Compound	System	Method	⁴⁷Ti hyperfine matrix eigenvalue with the smallest absolute value [MHz]	Intermediate-magnitude principal value of the ⁴⁷Ti hyperfine tensor [MHz]	⁴⁷Ti hyperfine matrix eigenvalue with the largest absolute value [MHz]	Core-polarization contribution to the ⁴⁷Ti isotropic hyperfine coupling [MHz]
anatase (titanium(IV) oxide)	Ti-site Sn (SnTi), charge +1, spin 1/2, about C2v symmetry, nucleus: Ti with 6 O at 1.81 to 2.13 Å, 2.13 Å from the atom with the most spin, mean of 2 alike	HSE06	2.51	2.95	3.06	-0.99